Simulation summary

scandium niobate in #115, under 4 GPa pressure; DFT-PBE; lattice constant a: 3.497 Å; lattice constant c: 5.198 Å; density: 5.273 g/cm³; mean distance to the nearest neighbour: 2.011 Å; shortest distance from O to its first shell of neighbours: 1.973 Å; longest distance from O to its first shell of neighbours: 2.049 Å